crystal & system & functional & remark & quadrupole coupling C_Q of ¹¹⁵In [MHz] & field-gradient asymmetry η \\
\hline
amorphous form of InGaZnO$_{4}$ & In atom (bonded to 6 O; 2.83 Å from the defect) at interstitial H (charge -1; as a hydroxyl; nearest metals Zn at 2.5 Å, Zn at 2.6 Å, In at 2.6 Å, In at 2.8 Å and Ga at 2.9 Å) & r2SCAN meta-GGA & such values missed their lab check, which had only other elements; a learned potential made the glass; metals trap two of the electrons, and in HSE06 such forms are almost never as stable as charge +1; includes a lasting rearrangement of the glass & -177 & 0.34 \\